Calculated properties

With r2SCAN with HSE06 band edges, we obtain for tungsten at the tantalum position (WTa) in Ta2O9Te2 (space group No. 14) (Wyckoff position 4e at (0.37, 0.0, 0.6)) (remark: further charges may be stable) a ZPL for capture of a valence-band hole (initial charge state -1) of 3.67 eV, an E_rel (h⁺ capture at q = -1) of 0.94 eV, an avg. phonon energy (h⁺ capture at q = -1) of 60 meV, a classical barrier for nonradiative hole capture in charge state -1 of 1.96 eV, a luminescence band maximum for radiative capture of a hole by the defect with charge -1 of 2.72 eV and a photoluminescence linewidth at room temperature for recombination of a valence-band hole with the defect in charge state -1 of 0.62 eV.